Calculated properties

low-density a-InGaZnO4 (ρ = 5.24 g/cm³), O atom (bonded to 1 Ga and 2 Zn at 1.80 to 1.94 Å), defect-free, melt-quenched sample 8 by DFT-r2SCAN (remark: such values missed their lab check; a learned potential made the glass) -> ¹⁷O quadrupolar coupling constant C_Q 4.80 MHz, EFG asymmetry parameter η 0.27
amorphous InGaZnO_x (In/Ga/Zn molar ratio 2/2/1), O atom (of a hydroxyl; neighbours Ga at 2.06 Å (which has 5 O), Zn at 2.09 Å (5 O), Zn at 2.10 Å (4 O); H at 0.992 Å; 0.99 Å from the defect) at interstitial H (charge -1; as a hydroxyl; nearest metals Zn at 2.5 Å, Ga at 2.5 Å, In at 2.8 Å, Zn at 2.8 Å and In at 3.0 Å) by HSE06 on r2SCAN geometries (remark: such values missed their lab check; a learned potential made the glass; metals trap two of the electrons, and in HSE06 such forms are almost never as stable as charge +1) -> ¹⁷O quadrupolar coupling constant C_Q -4.45 MHz, EFG asymmetry parameter η 0.30
amorphous In-Ga-Zn oxide (In:Ga:Zn = 2:1:1), O atom (bonded to 2 In and 1 Ga at 1.84 to 2.16 Å), defect-free, quenched sample 2 by HSE06 on r2SCAN geometries (remark: such values missed their lab check; a learned potential made the glass) -> ¹⁷O quadrupolar coupling constant C_Q 5.37 MHz